Computed values

## (101) surface of α-cristobalite SiO<sub>2</sub> with 4.9 Q³ silanols/nm², band of the bend of OH bonded to Si (mixed with the Si-O stretch of OH bonded to Si; motion of the slab's own bonds; one mode per cell) at the reacting site before the step O-SiMe3* + ZrCp(NMe2)3 → O-Zr(C5H5)(NMe2)2* + SiMe3(NMe2) (earlier: SiMe3(NMe2) binds at O-H and loses NMe2 as HNMe2), lateral cell size 1.6 nm²
PBEsol results
remark: not checked against measurements; rough, from few k-points
infrared intensity (per cell, summed over both in-plane directions): 82 km/mol

## (10-10) surface of β-Si<sub>3</sub>N<sub>4</sub> bearing 4.5 NH<sub>2</sub> and 4.5 NH per square nanometer, band of the scissor of NH2 bonded to Si (the lower in wavenumber of 2 such; one mode per cell) at the reacting site after the step N-H* + Hf(NMe2)4 → N-Hf(NMe2)3* + HNMe2, lateral cell size 1.3 nm²
PBEsol results
remark: not checked against measurements; the product may have lower forms
infrared intensity (per cell, field normal to the surface): 13 km/mol

## Si(100)-(2×1), with one H on each dimer atom, band of the bend of CH bonded to two C (the 9th highest in wavenumber of 9 such; one mode per cell) at the reacting site after the step Si-H* + SiPh(OMe)3 → Si-SiPh(OMe)2* + MeOH, 1.2 nm² cell
r2SCAN+rVV10 results
remark: not checked against measurements; the product may have lower forms
infrared intensity (per cell, field normal to the surface): 24 km/mol